Calculated properties

## an O vacancy in amorphous InGaZnO4 (cooled at 270 K/ps), 168-atom sample no. 3
HISS + transition-state theory with r2SCAN prefactors results
remark: a learned potential made the glass; not checked against measurements; corrected for the glass's own relaxation
trap-limited defect diffusivity at 100 °C as log10(D in cm²/s), E_F at the CBM, trapping in charge state 0: -31.9
trap-limited defect diffusivity at 200 °C as log10(D in cm²/s), E_F at the CBM, trapping in charge state 0: -25.3
trap-limited defect diffusivity at 300 °C as log10(D in cm²/s), E_F at the CBM, trapping in charge state 0: -20.9
trap-limited defect diffusivity at 400 °C as log10(D in cm²/s), E_F at the CBM, trapping in charge state 0: -17.9

## H interstitial in an amorphous Ga-Zn mixed oxide (Ga:Zn = 2:1 by moles of metal), 168-atom model no. 5
HSE06 + transition-state theory with r2SCAN prefactors results
remark: a learned potential made the glass; the activation energy is too high, to judge by measurements
lg(D / cm² s⁻¹) at 100 °C for q = +1: -17.1
lg(D / cm² s⁻¹) at 200 °C for q = +1: -14.0
lg(D / cm² s⁻¹) at 300 °C for q = +1: -12.0
lg(D / cm² s⁻¹) at 400 °C for q = +1: -10.6

## O-site vacancy in amorphous quaternary In–Ga–Zn–O, In:Ga:Zn = 5:1:6, 162-atom model no. 4
DD-PBE0 + transition-state theory with r2SCAN prefactors results
remark: a learned potential made the glass; not checked against measurements
lg(D / cm² s⁻¹) at 100 °C for q = +2: -18.7
lg(D / cm² s⁻¹) at 200 °C for q = +2: -15.0
lg(D / cm² s⁻¹) at 300 °C for q = +2: -12.6
lg(D / cm² s⁻¹) at 400 °C for q = +2: -10.9

## O-site vacancy in amorphous quaternary In–Ga–Zn–O, In:Ga:Zn = 2:1:3, 162-atom model no. 5
DD-PBE0 + transition-state theory with r2SCAN prefactors results
remark: a learned potential made the glass; not checked against measurements
trap-limited defect diffusivity at 100 °C as log10(D in cm²/s), E_F at the CBM, trapping in charge state 0: -21.8
trap-limited defect diffusivity at 200 °C as log10(D in cm²/s), E_F at the CBM, trapping in charge state 0: -17.7
trap-limited defect diffusivity at 300 °C as log10(D in cm²/s), E_F at the CBM, trapping in charge state 0: -14.9
trap-limited defect diffusivity at 400 °C as log10(D in cm²/s), E_F at the CBM, trapping in charge state 0: -13.0

## an O vacancy in amorphous In-Ga-Zn oxide (In:Ga:Zn = 1:1:2), 162-atom sample no. 4
DD-PBE0 + transition-state theory with r2SCAN prefactors results
remark: a learned potential made the glass; not checked against measurements; corrected for the glass's own relaxation
lg(D / cm² s⁻¹) at 100 °C for q = +2: -15.8
lg(D / cm² s⁻¹) at 200 °C for q = +2: -13.0
lg(D / cm² s⁻¹) at 300 °C for q = +2: -11.2
lg(D / cm² s⁻¹) at 400 °C for q = +2: -10.0

## H interstitial in an amorphous In-Ga mixed oxide (In:Ga = 1:1 by moles of metal), 180-atom model no. 6
HISS + transition-state theory with r2SCAN prefactors results
remark: a learned potential made the glass; the activation energy is too high, to judge by measurements
lg(D / cm² s⁻¹) at 100 °C for q = +1: -21.6
lg(D / cm² s⁻¹) at 200 °C for q = +1: -17.3
lg(D / cm² s⁻¹) at 300 °C for q = +1: -14.6
lg(D / cm² s⁻¹) at 400 °C for q = +1: -12.6

## O-site vacancy in amorphous quaternary In–Ga–Zn–O, In:Ga:Zn = 1:3:6, 154-atom model no. 1
HISS + transition-state theory with r2SCAN prefactors results
remark: a learned potential made the glass; not checked against measurements
trap-limited defect diffusivity at 100 °C as log10(D in cm²/s), E_F at the CBM, trapping in charge state 0: -36.5
trap-limited defect diffusivity at 200 °C as log10(D in cm²/s), E_F at the CBM, trapping in charge state 0: -28.9
trap-limited defect diffusivity at 300 °C as log10(D in cm²/s), E_F at the CBM, trapping in charge state 0: -23.9
trap-limited defect diffusivity at 400 °C as log10(D in cm²/s), E_F at the CBM, trapping in charge state 0: -20.4

## interstitial hydrogen in amorphous indium gallium zinc oxide (In:Ga:Zn = 1:4:1), mean over samples
DD-PBE0 + transition-state theory with r2SCAN prefactors results
remark: a learned potential made the glass; the activation energy is too high, to judge by measurements
lg(D / cm² s⁻¹) at 100 °C for q = +1: -20.4
lg(D / cm² s⁻¹) at 200 °C for q = +1: -16.4
lg(D / cm² s⁻¹) at 300 °C for q = +1: -13.8
lg(D / cm² s⁻¹) at 400 °C for q = +1: -11.9

## interstitial hydrogen in amorphous indium gallium zinc oxide (In:Ga:Zn = 3:1:1), 168-atom model no. 3
DD-PBE0 + transition-state theory with r2SCAN prefactors results
remark: a learned potential made the glass; the activation energy is too high, to judge by measurements; corrected for the glass's own relaxation
lg(D / cm² s⁻¹) at 100 °C for q = +1: -17.6
lg(D / cm² s⁻¹) at 200 °C for q = +1: -14.1
lg(D / cm² s⁻¹) at 300 °C for q = +1: -11.9
lg(D / cm² s⁻¹) at 400 °C for q = +1: -10.3

## H interstitial in an amorphous In-Ga mixed oxide (In:Ga = 1:5 by moles of metal), 180-atom model no. 8
HISS + transition-state theory with r2SCAN prefactors results
remark: a learned potential made the glass; the activation energy is too high, to judge by measurements
trap-limited defect diffusivity at 100 °C as log10(D in cm²/s), E_F at the CBM, trapping in charge state -1: -23.1
trap-limited defect diffusivity at 200 °C as log10(D in cm²/s), E_F at the CBM, trapping in charge state -1: -18.2
trap-limited defect diffusivity at 300 °C as log10(D in cm²/s), E_F at the CBM, trapping in charge state -1: -15.1
trap-limited defect diffusivity at 400 °C as log10(D in cm²/s), E_F at the CBM, trapping in charge state -1: -12.8

## O-site vacancy in amorphous quaternary In–Ga–Zn–O, In:Ga:Zn = 10:1:1, 177-atom model no. 5
HSE06 + transition-state theory with r2SCAN prefactors results
remark: a learned potential made the glass; not checked against measurements
lg(D / cm² s⁻¹) at 100 °C for q = +2: -18.7
lg(D / cm² s⁻¹) at 200 °C for q = +2: -15.4
lg(D / cm² s⁻¹) at 300 °C for q = +2: -13.3
lg(D / cm² s⁻¹) at 400 °C for q = +2: -11.8

## H interstitial in an amorphous In-Sn mixed oxide (In:Sn = 9:1 by moles of metal), 153-atom model no. 5
HSE06 + transition-state theory with r2SCAN prefactors results
remark: a learned potential made the glass; the activation energy is too high, to judge by measurements
lg(D / cm² s⁻¹) at 100 °C for q = +1: -16.5
lg(D / cm² s⁻¹) at 200 °C for q = +1: -13.5
lg(D / cm² s⁻¹) at 300 °C for q = +1: -11.6
lg(D / cm² s⁻¹) at 400 °C for q = +1: -10.3

## interstitial hydrogen in amorphous indium gallium zinc oxide (In:Ga:Zn = 2:2:1), 168-atom model no. 3
HISS + transition-state theory with r2SCAN prefactors results
remark: a learned potential made the glass; the activation energy is too high, to judge by measurements
lg(D / cm² s⁻¹) at 100 °C for q = +1: -19.2
lg(D / cm² s⁻¹) at 200 °C for q = +1: -15.6
lg(D / cm² s⁻¹) at 300 °C for q = +1: -13.2
lg(D / cm² s⁻¹) at 400 °C for q = +1: -11.5

## an O vacancy in amorphous Ga-Zn oxide (Ga:Zn = 1:1), 162-atom sample no. 5
HSE06 + transition-state theory with r2SCAN prefactors results
remark: a learned potential made the glass; not checked against measurements; a lower path may be missing
trap-limited defect diffusivity at 100 °C as log10(D in cm²/s), E_F at the CBM, trapping in charge state 0: -26.8
trap-limited defect diffusivity at 200 °C as log10(D in cm²/s), E_F at the CBM, trapping in charge state 0: -21.3
trap-limited defect diffusivity at 300 °C as log10(D in cm²/s), E_F at the CBM, trapping in charge state 0: -17.8
trap-limited defect diffusivity at 400 °C as log10(D in cm²/s), E_F at the CBM, trapping in charge state 0: -15.3

## an O vacancy in amorphous In-Zn oxide (In:Zn = 1:3), 153-atom sample no. 4
HISS + transition-state theory with r2SCAN prefactors results
remark: a learned potential made the glass; not checked against measurements
trap-limited defect diffusivity at 100 °C as log10(D in cm²/s), E_F at the CBM, trapping in charge state 0: -18.8
trap-limited defect diffusivity at 200 °C as log10(D in cm²/s), E_F at the CBM, trapping in charge state 0: -15.1
trap-limited defect diffusivity at 300 °C as log10(D in cm²/s), E_F at the CBM, trapping in charge state 0: -12.8
trap-limited defect diffusivity at 400 °C as log10(D in cm²/s), E_F at the CBM, trapping in charge state 0: -11.3

## vacant O site in amorphous In–Zn oxide (In:Zn = 2:1), mean over samples
r2SCAN + transition-state theory results
remark: a learned potential made the glass; not checked against measurements
lg(D / cm² s⁻¹) at 100 °C for q = +2: -15.6
lg(D / cm² s⁻¹) at 200 °C for q = +2: -12.4
lg(D / cm² s⁻¹) at 300 °C for q = +2: -10.4
lg(D / cm² s⁻¹) at 400 °C for q = +2: -9.0